Computed values

Calculations on a Ga atom (with a share of the trapped electrons; neighbours O at 1.90, 1.91 and 1.96 Å; nearest metal Zn at 2.47 Å; 1.47 Å from the defect) at an O vacancy holding one H (charge -1; as H on metal; the missing O was bonded to 1 In, 1 Ga and 1 Zn; nearest metals Ga at 1.5 Å, Zn at 1.7 Å, In at 2.3 Å, Zn at 3.0 Å and Zn at 3.3 Å) in low-density a-InGaZnO$_{4}$ (ρ = 5.24 g/cm³) with r²SCAN (remark: a learned potential made the glass; it may ionize in a larger cell; metals trap two of the electrons, and in HSE06 such forms are almost never as stable as charge +1) yield a gain of s electrons in the atom's sphere (relative to the same atom without the defect) of 0.13.
Calculations on a Zn atom (with a share of the trapped electrons; neighbours O at 1.97, 2.08 and 2.12 Å; nearest metal In at 2.59 Å; 4.32 Å from the defect) at interstitial H (charge -1; as a hydroxyl; nearest metals Zn at 2.4 Å, Zn at 2.4 Å, Ga at 2.6 Å, In at 2.7 Å and Ga at 3.0 Å) in amorphous In-Ga-Zn oxide (In:Ga:Zn = 1:3:6) with r²SCAN (remark: a learned potential made the glass; metals trap two of the electrons, and in HSE06 such forms are almost never as stable as charge +1; includes a lasting rearrangement of the glass) yield a gain of s electrons in the atom's sphere (relative to the same atom without the defect) of 0.08.
With r²SCAN, we obtain for an In atom (with a share of the trapped electrons; neighbours O at 2.08, 2.11, 2.50 and 2.56 Å; nearest metal In at 2.97 Å; 1.64 Å from the defect) at an O vacancy (charge 0; the missing O was bonded to 4 In; nearest metals In at 1.6 Å, In at 2.2 Å, In at 2.2 Å, In at 2.6 Å and In at 3.6 Å) in amorphous In-Ga-O with In:Ga = 2:1 (remark: a learned potential made the glass) a gain of s electrons in the atom's sphere (relative to the same atom without the defect) of 0.16.
With r²SCAN, we obtain for a Ga atom (with a share of the trapped electrons; neighbours O at 1.88, 1.90 and 1.91 Å; nearest metal Zn at 2.42 Å; 4.68 Å from the defect) at interstitial H (charge -1; as a hydroxyl; nearest metals Ga at 2.5 Å, Zn at 2.6 Å, Zn at 2.7 Å, Zn at 2.8 Å and Ga at 2.8 Å) in amorphous Ga-Zn-O with Ga:Zn = 1:2 (remark: a learned potential made the glass; metals trap two of the electrons, and in HSE06 such forms are almost never as stable as charge +1) a gain of s electrons in the atom's sphere (relative to the same atom without the defect) of 0.07.